According to r²SCAN, trigonal Ag₂CuAl₃ [#164] (in the Pd₂CuAl₃ lattice) has a mean NN distance of 2.575 Å and a mean distance between the silver site and the 8 closest atoms of 2.629 Å.
According to r²SCAN, rhombohedral Mg₂Hg₃SeTe₄ [#160] (in the Mg₂Hg₃STe₄ lattice) has a mean NN distance of 2.748 Å and a mean distance between the selenium site and the 4 closest atoms of 2.711 Å.